| Formula | Space group | Method | Remark | Result |
|---|---|---|---|---|
| InBH4 | Cmcm | r²SCAN | the crystal is unstable | mean ΔE for complete H2 loss -0.02 eV per molecule |
| VCrH4 | P4/mmm, #123 | r²SCAN | - | mean ΔE for complete H2 loss 0.48 eV per molecule; total releasable H2 content by weight 3.77 % |
| MgBe2H6 | P21/c, #14 | r²SCAN | - | mean ΔE for complete H2 loss 0.45 eV per molecule; total releasable H2 content by weight 12.50 % |
| NdSc(BH4)6 | Fm-3, #202 | r²SCANh | - | mean ΔE for complete H2 loss 0.33 eV per molecule; total releasable H2 content by weight 8.69 % |